First-principles data

When gaseous RuOCl4⁺ (doublet, rearranged, cation of: tetrachlorooxoruthenium) is calculated with ωB97X-D3(BJ), the Hirshfeld charge of the ruthenium atom is 0.73 e, the Hirshfeld charge of the oxygen atom is -0.11 e, the lowest Cl Hirshfeld atomic charge is -0.04 e, the max. Hirshfeld charge on one Cl atom is 0.26 e, the Hirshfeld spin density on Ru is 0.59 and the Hirshfeld spin density on O is 0.17. We ran RPA@PBEsol//r2SCAN+rVV10 on RuO4 on the silanol-free α-quartz SiO2(0001) surface terminated by Si–O–Si bridges (molecularly adsorbed at 0.70 per nm²) (remark: not checked against measurements) and found that its E_slab+ads − E_slab − E_ads,free is -0.26 eV. When an adsorbed rhodium cluster of 5 atoms on clean AlN(10-10) (no reaction with the surface) is calculated with rev-vdW-DF2 (remark: the same calculation in r2SCAN+rVV10 missed its lab check; a larger cell may hold a lower, longer shape), the energy of the heaped or upright form less the flat-lying form is 0.14 eV. When HCOO* dissociation to HCO* + O* at the (0001) surface of cobalt is calculated with r2SCAN+rVV10//rev-vdW-DF2 (remark: not checked against measurements), the energy of reaction with all species adsorbed separately is 0.22 eV. When the reaction C2H5* → H* + C2H4(g) (β-hydride elimination; the group's β H atom goes to the C atom that bore the alkyl) at two neighbouring top atoms (C-C2H5 and C-H) on otherwise H-covered 4H-SiC(000-1) (0.98 nm² cell) is calculated with HSE06-D3(BJ)//r2SCAN+rVV10 (remark: not checked against measurements; a lower path may exist), the forward activation energy is 4.17 eV and the reverse barrier from the adsorbed products is 3.35 eV. We ran HSE06-D3//r2SCAN+rVV10 on MgCp2 adsorbed on Si0.5Ge0.5(100)-(2×1), with one Cl on each dimer atom (molecularly adsorbed at 0.82 per nm²) (remark: not checked against measurements; one random arrangement of the alloy; at best metastable, as a reacted form is lower in r2SCAN+rVV10) and found that its E_slab+ads − E_slab − E_ads,free is -0.52 eV. We ran DFT-PBEsol on the band of the antisymmetric stretch of H bonded to two Si (one mode per cell) at the reacting site after the step Si2H6(g) → Si2H5* + H* (at the two atoms of one dimer (bare Si and bare Si)) on clean Si0.75Ge0.25(001)-2×1 (cell area 2.4 nm²) (remark: not checked against measurements; the product may have lower forms) and found that its IR intensity per cell with the field normal to the surface is 65 km/mol. When an O atom (neighbours Ga at 1.84 Å (which has 4 O), Zn at 1.96 Å (4 O), In at 2.04 Å (4 O); 2.08 Å from the defect) at an O vacancy (charge +1; the missing O was bonded to 2 In and 1 Ga; nearest metals In at 2.0 Å, In at 2.2 Å, Ga at 2.8 Å, Zn at 3.8 Å and Zn at 4.0 Å) in InGaZnO4 (amorphous, low density, 5.53 g/cm³) is calculated with HSE06 on r2SCAN geometries (remark: a learned potential made the glass; this form is never the stable one in HSE06), the s-orbital spin population in the atom's PAW sphere is 0.005 electrons and the p-orbital spin population in the atom's PAW sphere is 0.043 electrons.